DFT results

With hybrid DFT (HSE06), we obtain for Nb2CoSi2 in Immm a computed band-gap energy of 0.00 eV.